First-principles data

Q: What does LAK on r2SCAN geometries give for an O atom (bonded to 1 Ga and 3 Zn at 1.95 to 2.15 Å) in amorphous InGaZnO4 (cooled at 270 K/ps) (defect-free, quenched sample 5) (remark: such values missed their lab check; a learned potential made the glass)?
A: The ¹⁷O NMR quadrupolar coupling parameter C_Q is -3.23 MHz.